Calculated properties

| crystal | space group | system | functional | remark | result |
|---|---|---|---|---|---|
| amorphous oxide with a metal composition of In:Ga:Zn = 1:2:1 | - | In atom (bonded to 6 O; 3.97 Å from the defect) at an O vacancy (charge +2; the missing O was bonded to 2 Ga and 2 Zn; nearest metals Ga at 2.1 Å, Zn at 2.2 Å, Zn at 2.5 Å, Ga at 2.6 Å and Ga at 3.4 Å) | LAK on r2SCAN geometries | such values missed their lab check, which had only other elements; a learned potential made the glass | quadrupole coupling C_Q of ¹¹⁵In 268 MHz |
| hafnium zirconate | Pc, No. 7 | titanium atom occupying a hafnium lattice site adjacent to a fluorine atom occupying an oxygen lattice site, polar orthorhombic phase, Hf and Zr in alternate (001) planes, charge -1, spin 1, on the O site with 2 Hf and 1 Zr at a mean 2.11 Å, about C1 symmetry, nucleus: O with 2 Zr at 2.09 to 2.21 Å, 1 Hf at 2.13 Å and 1 Ti at 2.22 Å, 2.22 Å from the atom with the most spin | HSE06 | - | principal ¹⁷O hyperfine value (smallest in size) -0.68 MHz; principal ¹⁷O hyperfine value (middle in size) 1.17 MHz; principal ¹⁷O hyperfine value (largest in size) 2.92 MHz; core-polarization part of the isotropic ¹⁷O hyperfine coupling 0.59 MHz |
| originally bare monoclinic HfO2(-111) on which O has been replaced by 2 F at 3.1 per nm² | - | recoil ejection of HfF from the surface, HfF (bridging ligands included) kicked normal to and out of the surface, 4 Hf-O, 2 Hf-F and 1 F-Hf bonds to the surface, Hf lying 1.78 Å below the top atom, 1.31 nm² lateral cell, 0 K | r2SCAN molecular dynamics | not checked against measurements; may be off, as the trajectory didn't conserve energy well; it passes close to another atom; the threshold for a recoil of one of its atoms alone could be quite different | threshold recoil energy (at which the Hf leaves as HfF2O) 16.1 eV |
| Sr-doped Pbcn HfO2 with 3.12% of the cation sites substituted, charge-compensating vacancies on 1.56% of the O sites and additional uncompensated vacancies on 3.12% of the O sites | - | fully relaxed Hf31SrO61 supercell, one special quasi-random structure | GGA-PBEsol | not checked against measurements; an electronic state is unsure | shortest edge of the pseudocubic cell 4.936 Å; middle edge of the pseudocubic cell 5.190 Å; longest edge of the pseudocubic cell 5.663 Å |